According to PBEsol+U, Zn₃SnSi₂O₈ (C2/m) has a calculated smallest direct gap of 2.476 eV. According to r2SCAN, ScAlN₂ (Pca2₁) has a calculated smallest direct gap of 2.260 eV. At the PBE0 level, WSnS2Se2 (P-6m2) (remark: doubtful: the step to a band edge, which was taken from another method's bands, may not hold here) shows a calculated smallest direct gap of 2.293 eV. At the GW (G0W0 from r²SCAN) level, Zr₃TiO₈ (I-42m) shows a calculated smallest direct gap of 5.431 eV. According to B3LYP, BiAs₂ScSe₂Te₄ (Pm) has a calculated smallest direct gap of 1.129 eV. At the HSE06 level, CaSF₆ (C2/m) shows a calculated smallest direct gap of 5.396 eV and a median energy of the optical transitions of 10.23 eV. At the GW (G0W0 from HSE06) level, Sr₃ZrTi₂O₉ (Cmmm) (at 6 GPa) shows a calculated smallest direct gap of 4.623 eV. According to HSE06, Al₄As₃Sb (R3m) has a calculated smallest direct gap of 1.469 eV. At the r²SCAN+D3(BJ)-ATM level, C₈H₆N₂S₆ (P2₁/c) (at 1.5 GPa) shows a calculated smallest direct gap of 0.701 eV. At the evGW0@PBEsol level, In₇Te₁₀ (R32) (at 6 GPa) shows a calculated smallest direct gap of 1.519 eV. At the Hartree-Fock level, SnCd₃STe₃ (P3m1) (+0.8% biaxial strain in the (11-20) plane) shows a calculated smallest direct gap of 6.507 eV. According to r²SCAN0, SnW2O8 (P-3m1) has a calculated smallest direct gap of 6.948 eV. At the HSE06 level, SrAgTeBr (P4/nmm) (on the lattice of SrAgTeCl) shows a calculated smallest direct gap of 2.317 eV and a hole mass (harmonic mean over directions) of 0.535 m_e. According to HSE06, Pb₂CdI₆ (P-31m) has a calculated smallest direct gap of 3.221 eV. At the evGW@r²SCAN level, zinc-blende ZnS shows a calculated smallest direct gap of 3.965 eV. As measured, ZnS (F-43m) has a band gap of 3.6 eV (sphalerite, at Γ). At the DD-RSH-CAM level, Cs4BiSbO5 (Cm) shows a calculated smallest direct gap of 5.122 eV and a median energy of the optical transitions of 10.40 eV. At the MS-B86bl level, Al2TeSe (P3m1) shows a calculated smallest direct gap of 2.041 eV. According to ωB97X, NaInSnTe₄ (I-4) has a calculated smallest direct gap of 5.991 eV. At the PBE0 level, Pb₂CdHgSe₄ (P3m1) shows a calculated smallest direct gap of 1.863 eV. At the HSE06 level, CoBr₃ (C2/m) shows a calculated smallest direct gap of 2.404 eV. According to r²SCAN-L, In₃Y₄BN₈ (P3m1) (on the lattice of Ga3Y4BN8) has a calculated smallest direct gap of 0.753 eV. At the SCAN+rVV10 level, CsNaOsO4 (I-4) (+2% uniaxial strain along [001], other dimensions held) shows a calculated smallest direct gap of 1.377 eV. According to GW (G0W0 from PBE), GeC (P3m1) (at 20 GPa) has a calculated smallest direct gap of 4.330 eV. According to PBEsol, PbSrBiSbO6 (F-43m) has a calculated smallest direct gap of 1.550 eV.